Within HSE06, palladium at the silicon position in quartz (silicon(IV) oxide) (P3_221) (spin-polarized, total moment 1 μB at charge state +1 and 2 μB at charge state 0) (remark: the spin is unsure; a lower state was found; such values missed their lab check) is found to have a reorganization energy in charge state +1, from the optimized geometry of charge state 0 of 0.90 eV, a Huang–Rhys S of the final charge state +1 after a vertical transition at the geometry of charge state 0 of 30, an effective vibrational energy ħΩ of the charge +1 state along the +1/0 configuration coordinate of 21 meV, a reorganization energy in charge state 0, from the optimized geometry of charge state +1 of 1.16 eV, a Huang–Rhys S of the final charge state 0 after a vertical transition at the geometry of charge state +1 of 33 and an effective vibrational energy ħΩ of the charge 0 state along the +1/0 configuration coordinate of 28 meV.

Within PBEsol on HSE06 geometries, a Si dangling bond (backed by three Si, a model of the Pb1 centre) (charge 0; spin moment 1 μB; 1.1 Å into the Si from the interface; nearest its centre are Si at 0.0 Å, Si at 2.3 Å and Si at 2.3 Å) in a stack of SiO2 on Si(001) under 1.5% biaxial tension (remark: atoms' shifts narrowly missed their lab check; one small model of the interface) is found to have an initial-state Si 2p XPS shift produced by the defect at a single atomic site 0.0 Å from its center of 0.22 eV, a change in Si 2p binding energy on introducing the defect (initial-state model, 2-atom average at 2.3 Å from the defect centre) of 0.04 eV, an initial-state Si 2p XPS shift produced by the defect at a single atomic site 2.4 Å from its center of 0.06 eV, a change in O 1s binding energy on introducing the defect (initial-state model, 2-atom average at 3.3 Å from the defect centre) of -0.01 eV, a change in O 1s binding energy on introducing the defect (initial-state model, 2-atom average at 3.4 Å from the defect centre) of 0.03 eV and an initial-state Si 2p XPS shift produced by the defect at a single atomic site 3.5 Å from its center of 0.05 eV.